Crystal	Space group	Case	Method	Remark	Result
YAg2Zn2	I4/mmm	+1.2% biaxial strain in the (110) plane	HSE06 hybrid DFT	-	calculated band gap 0.00 eV
InN3Sc2	Immm, #71	+1.6% isotropic strain within the (010) plane	PET-MAD-S 1.6 (machine-learned potential)	-	E_strain 6.699 meV atom⁻¹; ⟨σ∥⟩ (tension positive) 5.451 GPa
As3K	I4/mcm, #140	-	r2SCAN meta-GGA	doubtful: it relaxed to a cell whose proportions differ from the given one's by over 8%; without LO-TO splitting	highest Γ-point phonon frequency 426 1/cm
AgCdY2	P4/mmm, #123	-	PET-OMat-S (machine-learned potential)	-	formation energy from the elements -0.36 eV atom⁻¹
Ga2AsSb	P3m1	+1.2% uniaxial strain along [11-20]	MACE-MPA-0 (machine-learned potential)	-	cell volume per atom 27.0 Å3/atom
MnO8Sn2Ti	Immm, #71	-	HSE06 hybrid DFT	-	magnetic moment per atom 0.25 μ_B/atom
GeN4Sc2Zn	I-4, #82	-	DFT (PBEsol)	-	formation energy from the elements -0.95 eV atom⁻¹
InSbTe6Y2	Cm, #8	-	r2SCAN+D3(BJ)	-	calculated smallest direct gap 1.046 eV
Mn2S6Ti	P-3m1, #164	-	r2SCAN meta-GGA	-	magnetic moment per atom 0.67 μ_B/atom
BaF6Sn2	Immm, #71	-	r2SCAN+rVV10	-	calculated smallest direct gap 4.063 eV
CaCu3Sc2	P4/mmm, #123	-	r2SCAN meta-GGA	without LO-TO splitting	highest Γ-point phonon frequency 230 1/cm
AgAlMg2	P63/mmc, #194	-	DFT-LDA	-	electronic DOS in a window of about ±0.2 eV centered on the Fermi energy 0.274 states/eV per atom
AlNbO4	Pnc2, #30	+1.6% uniaxial deformation along [100]	SevenNet-0 (machine-learned potential)	without LO-TO splitting	highest Γ-point phonon frequency 823 1/cm
B4Ga3P7	I-4m2, #119	-3% (100) biaxial strain, out-of-plane dimension fixed	r2SCAN meta-GGA	without LO-TO splitting	highest Γ-point phonon frequency 759 1/cm
LaAgCdP2	P3m1	on the lattice of LaAgCdAs2	DFT (PBEsol)	-	calculated band gap 0.72 eV
CdCu4Sc	F-43m, #216	-	DFT (PBEsol)	-	cell volume per atom 14.0 Å3/atom
AlGaN2Y6	Fm-3m, #225	-	WC	-	electronic DOS in a window of about ±0.4 eV centered on the Fermi energy 0.387 states/eV per atom
Mg2CdO3	P-3m1	+0.8% biaxial strain in the (10-10) plane	r2SCAN meta-GGA	-	cell volume per atom 10.7 Å3/atom
S2Ta	R-3m, #166	-2.4% isotropic strain within the (0001) plane	DFT-LDA	-	electronic DOS in a window of about ±0.2 eV centered on the Fermi energy 0.428 states/eV per atom; average Fermi velocity 5.934 10⁵ m/s; E_strain 15.15 meV atom⁻¹; ⟨σ∥⟩ (tension positive) -5.564 GPa
Al2NP	P3m1, #156	-0.5% isotropic strain within the (0001) plane	r2SCAN meta-GGA	-	cell volume per atom 14.9 Å3/atom
La2PtZnSi2	P-6m2	-	r2SCAN meta-GGA	doubtful: two programs disagree under PBEsol	c-axis resistivity–mean free path product 37.95 10⁻¹⁶ Ω m²
AuCsIRb	F-43m, #216	-	r2SCAN meta-GGA	-	electron effective mass m* 0.43 m_e
GeHf2N4	I-42d, #122	-2.4% uniaxial deformation along [001]	DFT (PBEsol)	-	cell volume per atom 12.4 Å3/atom
FLi2O2Rh	P-3m1, #164	-	optB88-vdW	-	cell volume per atom 9.5 Å3/atom
Sc2Se3	R-3	-	r2SCAN meta-GGA	-	electron effective mass m* 1.09 m_e
CsPSSe2	Immm, #71	-1.6% uniaxial deformation along [100]	HSE06 hybrid DFT	-	calculated smallest direct gap 2.354 eV; E_strain 0.567 meV atom⁻¹; uniaxial tensile stress (negative in compression) -0.330 GPa
NiYZr2	P4mm, #99	-	r2SCAN meta-GGA	-	cell volume per atom 21.8 Å3/atom
Zr3S4Te2	P3m1	-3% biaxial strain in the (0001) plane	DFT-LDA	-	electronic DOS in a window of about ±0.2 eV centered on the Fermi energy 0.288 states/eV per atom
MgHgTe2	P-4m2	-0.5% biaxial strain in the (001) plane	HSE06 hybrid DFT	-	lowest ω_opt(Γ) (< 0 if imaginary) 34.27 1/cm
Pd2Ta	Immm, #71	+1.2% isotropic strain within the (001) plane	optPBE-vdW	-	average Fermi velocity 4.950 10⁵ m/s; E_strain 4.797 meV atom⁻¹; ⟨σ∥⟩ (tension positive) 4.027 GPa
CuPdTi	I4mm, #107	at the lattice parameters of HfPdCu	r2SCAN meta-GGA	-	basal-plane ρλ 14.58 10⁻¹⁶ Ω m²; c-axis resistivity–mean free path product 19.33 10⁻¹⁶ Ω m²
Sr8RuIr3	Pm-3m	-	HISS	-	electronic DOS in a window of about ±0.4 eV centered on the Fermi energy 0.593 states/eV per atom